TaSnTe4 [#10] by PBE+D3(BJ) => mean distance between the tellurium site and the 3 closest atoms 2.899 angstrom
In3GaTe4 [Cm] by PBE+D3(BJ) => mean distance between the tellurium site and the 3 closest atoms 2.819 angstrom
TaSnPt2Te8 [#10] by r²SCAN+D3(BJ) => mean distance between the tellurium site and the 3 closest atoms 2.800 angstrom
TaPtTe4 [#10] by PBE+D3(BJ) => mean distance between the tellurium site and the 3 closest atoms 2.753 angstrom